Simulation summary

At the r2SCAN level, Li$_2$ThAs$_2$ (space group P$\bar{3}$m1, No. 164) shows an average electron effective mass of 0.72 m_e.
At the r²SCAN+rVV10 level, C18H14N2O3 (space group P-1) shows an average electron effective mass of 13.00 m_e.
At the r2SCAN level, CuInZrS3 (space group P21/m) shows an average electron effective mass of 0.98 m_e.
At the r²SCAN+rVV10 level, C$_{11}$H$_{12}$N$_2$O$_9$ (space group P$\bar{1}$, No. 2) shows an average electron effective mass of 15.00 m_e.
At the r²SCAN+rVV10 level, TlBiS$_2$ (space group R$\bar{3}$m, No. 166) shows an average electron effective mass of 0.20 m_e.
According to r²SCAN+rVV10, C$_{24}$H$_{36}$N$_2$O$_6$S$_2$ (space group P$\bar{1}$, No. 2) has an average electron effective mass of 46.00 m_e.
At the r2SCAN level, CsSF5 (space group P21/m) shows an average electron effective mass of 3.20 m_e.
At the r²SCAN+rVV10 level, CsCaIrCl$_6$ (space group P312, No. 149) shows an average electron effective mass of 6.80 m_e.
At the r²SCAN+rVV10 level, Tc2Br3F3 (space group P2/c) shows an average electron effective mass of 37.00 m_e.
At the r²SCAN+U level, MgAl2VO6 (space group P1) shows an average electron effective mass of 7.20 m_e.
At the r2SCAN level, PbIn$_2$O$_5$ (space group Cmcm, No. 63) shows an average electron effective mass of 0.19 m_e.
At the r2SCAN level, BiGaTeO$_6$ (space group P312, No. 149) shows an average electron effective mass of 0.55 m_e.